unfunctionalized TiC(100), ordered monolayer of the amine C4H11N (R-NH2 → RNH2*, R = butyl), molecules packed at 3.57 per nm², 1 to a cell / rev-vdW-DF2 (remark: this kind of calculation missed its lab check) / monolayer thickness (from the uncoated surface's top atom to the molecules', not counting H) 4.8 Å
zircon-type hafnium silicate, F-Ti pair (F_{O}–Ti_{Hf}), charge 0, spin 1/2, about Cs symmetry, nucleus: Ti with 7 O at 2.01 to 2.33 Å, part of the defect and with the most spin / HSE (remark: transition-metal guests' couplings missed their lab check; the orbital term is left out, and may be large) / axial ⁴⁷Ti hyperfine coupling b (A∥ = a + 2b) 16.8 MHz